Within r²SCAN, ZrCrCuS4 in P2/m is found to have a conduction-band density-of-states effective mass of 1.0 m_e, an effective density of states in the conduction band at 300 K of 2.7e+19 per cm³, an energy separation to the next conduction band of the same spin of 0.09 eV, a hole eff. mass of 0.31 m_e, a density of states effective mass of holes of 0.48 m_e and an effective valence band density of states (300 K) of 8.3e+18 per cm³. Within r²SCAN, AuSc2Si2 in P4/mbm is found to have a reflectance at a wavelength of 450 nm of 46 %, a reflectance at a wavelength of 550 nm of 46 %, a reflectance at a wavelength of 633 nm of 49 % and a reflectance at a wavelength of 650 nm of 49 %.